First-principles data

InGaS2 in P2_1/m (+2.4% (010) biaxial strain, out-of-plane dimension fixed) was studied in r²SCAN, where its lowest optical phonon at the zone centre (negative if imaginary) equals 35.88 cm⁻¹.

Within PBEsol, W2Mo3 in I4/mmm is found to have a lowest optical phonon at the zone centre (negative if imaginary) of 108.8 cm⁻¹, a resistivity from phonons at 300 K (in the basal plane) of 5.568 μΩ cm, a resistivity from phonons at 300 K (along c) of 5.952 μΩ cm, an electron-phonon coupling constant λ of 0.371 and an electrons' mean free path at 300 K of 13.84 nm.

Mg2NiZn in Fm-3m was studied in r²SCAN, where its lowest optical phonon at the zone centre (negative if imaginary) equals 103.5 cm⁻¹.

Cu4Pt in C2/m was studied in PBEsol (remark: doubtful: it relaxed to a cell whose proportions differ from the given one's by over 8%), where its lowest optical phonon at the zone centre (negative if imaginary) equals 135.8 cm⁻¹, its resistivity from phonons at 300 K (in the basal plane) equals 2.967 μΩ cm, its resistivity from phonons at 300 K (along c) equals 2.992 μΩ cm, its electron-phonon coupling constant λ equals 0.111 and its electrons' mean free path at 300 K equals 31.87 nm.

Within PBEsol, CoAgTe4 in P2/m (at 1.5 GPa) is found to have a lowest optical phonon at the zone centre (negative if imaginary) of 68.27 cm⁻¹.

Within r²SCAN, GdRu2 in Fd-3m (in the GdFe2 lattice) is found to have a lowest optical phonon at the zone centre (negative if imaginary) of 62.90 cm⁻¹.

Cs2LiIrBr6 in P-3m1 was studied in rev-vdW-DF2, where its lowest optical phonon at the zone centre (negative if imaginary) equals 45.08 cm⁻¹.

Be2Zn3CdSe2Te4 in C2 (uniaxial strain ∥ [100]: +2%, transverse dimensions constant) was studied in PBEsol, where its lowest optical phonon at the zone centre (negative if imaginary) equals 45.45 cm⁻¹.

WMo2Pt in P4/mmm was studied in PET-OMAD-S (machine-learned potential), where its lowest optical phonon at the zone centre (negative if imaginary) equals 123.7 cm⁻¹.

Within r²SCAN, Fr2Na3Cl5 in C2/m is found to have a lowest optical phonon at the zone centre (negative if imaginary) of 37.65 cm⁻¹.

Within SevenNet-l3i5 (machine-learned potential), VNi in P2_1/m (+1.6% [010] uniaxial strain) is found to have a lowest optical phonon at the zone centre (negative if imaginary) of 101.3 cm⁻¹.

Within PBEsol, Hf5ZrO6 in P-6 (+1.5% shear deformation between [1-100] and [0001]) is found to have a lowest optical phonon at the zone centre (negative if imaginary) of 129.6 cm⁻¹.

Within r²SCAN, MoSi2-type Ti2Pd (-4.5% (100) biaxial strain, out-of-plane dimension fixed) is found to have a lowest optical phonon at the zone centre (negative if imaginary) of 181.6 cm⁻¹.

Within PBEsol, Nb3CrC4 in Pm-3m ((001) plane strained biaxially by -1%) is found to have a lowest optical phonon at the zone centre (negative if imaginary) of 171.5 cm⁻¹.

Within r²SCAN, BeZn3SeTe3 in Cm is found to have a lowest optical phonon at the zone centre (negative if imaginary) of 44.97 cm⁻¹, a mean electronic relative permittivity of 7.189 and a long-wavelength refractive index (mean over directions) of 2.681.

Within PBEsol, Ca2Cd3Se4Te in Cm (uniaxial strain ∥ [100]: +2.25%, transverse dimensions constant) is found to have a lowest optical phonon at the zone centre (negative if imaginary) of 30.63 cm⁻¹.